| Compound | Case | Theory | Remark | Core-level Si 2p3/2 binding energy (from the vacuum level of the adsorbate-free surface, calibrated to one measured line) [eV] | Core-level Si 2p3/2 binding-energy shift (relative to the substrate's own line) [eV] |
|---|---|---|---|---|---|
| SiO2 (amorphous, dried, strained and exposed Si, free OH: 1.4/nm²) | surface Si atom (bonded to 4 O, and to O of the adsorbate; 1.5 Å below the adsorbate-free surface's top heavy atom) beside intact adsorbed EtCOOH, areal coverage of 0.69 per square nanometer | HSE06 ΔSCF on r2SCAN+rVV10 geometries | its lab check passed, but had no case like this; one small patch, and a learned potential made the glass; the surface is metastable, as it has a lower form; at best metastable, as a reacted form is lower | 109.69 | 0.84 |
| bare Si(100), with buckled dimers (p(2×2)) | Si atom (in H8NSi3; bonded to 2 H and N, and to Si of the surface) of reacted trisilylamine (split into H8NSi3 (on Si) and H (on Si)), coverage 0.85 per nm² | HSE06 ΔSCF on r2SCAN+rVV10 geometries | its lab check passed, but had no case like this; other products may be lower | 105.95 | 1.66 |